[r²SCAN+rVV10] Rh(111) with no preadsorbed species, band of the C-H stretch of CH3 bonded to two Rh (the higher in wavenumber of 2 such; one mode per cell) at the reacting site after the step OMe* → O* + CH3* (earlier: OMe is adsorbed alone), cell covering 1.0 square nanometres (remark: the product may have lower forms): mean internuclear distance r of the bonds taking part in the stretch = 1.095 Å, k_∥ (Cartesian, interatomic, along the bond) = 29.9 eV/Å²
[rev-vdW-DF2] bare W(110), band of the antisymmetric N-C stretch of CH3 bonded to N (mixed with the rock of CH3 bonded to N; the higher in wavenumber of 2 such; one mode per cell) at the reacting site after the step SiMe3(NMe2) → SiMe3* + NMe2*, 1.1 nm² cell (remark: the product may have lower forms): mean internuclear distance r of the bonds taking part in the stretch = 1.478 Å
[r²SCAN+rVV10] α-cristobalite SiO2(101) with 4.9 single silanols per nm², band of the Si-O stretch of OH bonded to Si (mixed with the bend of OH bonded to Si; motion of the slab's own bonds; 5 modes per cell) at the reacting site before the step O-SiMe3* + ZrCl4 → O-ZrCl3* + SiMe3Cl (earlier: SiMe3(NMe2) binds at O-H and loses NMe2 as HNMe2), 1.6 nm² cell: mean internuclear distance r of the bonds taking part in the stretch = 1.629 Å, k_∥ (Cartesian, interatomic, along the bond) = 26.4 eV/Å², participation of the named motion in the band = 52 %
[DFT (PBEsol)] amorphous InGaZnO4 surface model (OH coverage = 6.9 nm⁻²), band of the Mo-O stretch of O bonded to Ga and Mo (mixed with the Ga-O stretch of O bonded to Ga and Mo; one mode per cell) at the reacting site after the step O-H* + MoO2Cl2 → O-MoO2Cl* + HCl, cell covering 1.2 square nanometres (remark: one small patch, and a learned potential made the glass; the product may have lower forms): mean internuclear distance r of the bonds taking part in the stretch = 1.831 Å
[DFT (PBEsol)] Mo(110) with no preadsorbed species, band of the Co-C stretch of CH bonded to two C and Co (one mode per cell) at the reacting site after the step CoCp(CO)2 → Co(C5H5)(CO)* + CO*, cell covering 1.1 square nanometres (remark: the product may have lower forms): mean internuclear distance r of the bonds taking part in the stretch = 2.071 Å
[r²SCAN+rVV10] hydroxylated monoclinic HfO2(001), with 7.6 bridging OH per nm², band of the O-H stretch of OH bonded to two Hf (one mode per cell) at the reacting site before the step O-H* + O-HfCl3* → (O)2HfCl2* + HCl (earlier: HfCl4 binds at O-H and loses Cl as HCl; one surface proton had also moved), 1.1 nm² cell: mean internuclear distance r of the bonds taking part in the stretch = 0.961 Å, k_∥ (Cartesian, interatomic, along the bond) = 50.1 eV/Å²
[r²SCAN+rVV10] Cu(111) with no preadsorbed species, band of the symmetric C-H stretch of CH3 bonded to Si (3 modes per cell) at the reacting site after the step SiMe3(NMe2) → SiMe3* + NMe2*, cell covering 0.9 square nanometres (remark: the product may have lower forms): mean internuclear distance r of the bonds taking part in the stretch = 1.097 Å, k_∥ (Cartesian, interatomic, along the bond) = 29.3 eV/Å²
[rev-vdW-DF2] clean Si(111)-2×2 with adatoms, band of the Si-Si stretch of SiH2 bonded to two Si (mixed with the Si-Si stretch of SiH3 bonded to Si; one mode per cell) at the reacting site after the step Si2H6(g) → Si2H5* + H* (at an adatom and the nearest rest atom (bare Si and bare Si)), 1.5 nm² cell (remark: the product may have lower forms): mean internuclear distance r of the bonds taking part in the stretch = 2.357 Å
[DFT (PBEsol)] dimerized Ge(100)-(2×1) slab with one Ge–OH and one Ge–H bond per dimer (all Ge–OH on the same side of the row), band of the Ge-O stretch of OH bonded to Ge (2 modes per cell) at the reacting site after the step O-H* + HfCl4 → O-HfCl3* + HCl, cell covering 1.3 square nanometres (remark: the product may have lower forms): mean internuclear distance r of the bonds taking part in the stretch = 1.827 Å
[DFT (PBEsol)] (0001) face of 4H-SiC with each surface silicon capped by a single OH group, band of the Si-O stretch of OH bonded to Si (mixed with the rock of CH3 bonded to Si; 2 modes per cell) at the reacting site after the step O-H* + SiMe3(NMe2) → O-SiMe3* + HNMe2, cell covering 1.0 square nanometres (remark: an idealized termination; the product may have lower forms): mean internuclear distance r of the bonds taking part in the stretch = 1.664 Å
[rev-vdW-DF2] Ru(0001) with 0.25 ML of O in hcp hollows, (2×2), band of the W-O stretch of O bonded to Ru and W (one mode per cell) at the reacting site after the step WF6 → WF5* + F*, cell covering 1.0 square nanometres (remark: the product may have lower forms): mean internuclear distance r of the bonds taking part in the stretch = 1.782 Å
[r²SCAN+rVV10] Ir(111) with no preadsorbed species, band of the antisymmetric Ru-C stretch of CH bonded to two C and Ru (mixed with the skeletal bend at CH bonded to two C and Ru; the higher in wavenumber of 2 such; 3 modes per cell) at the reacting site after the step Ru(EtCp)2 → C14H17Ru* + H* (Ru(EtCp)2 dissociates at a C-H bond of an ethyl's CH3), cell covering 1.0 square nanometres (remark: the product may have lower forms): mean internuclear distance r of the bonds taking part in the stretch = 2.181 Å, k_∥ (Cartesian, interatomic, along the bond) = 6.3 eV/Å², participation of the named motion in the band = 40 %